Task: estimate the HSE06 result for Ir substituting for Pd in SrPdPO5 [C2/c] (1 in 4).
Answer: density of states within about 0.4 eV of the Fermi level 0.005 states/eV per atom, net spin moment of the cell 1 μB and largest spin moment on one atom 0.315 μB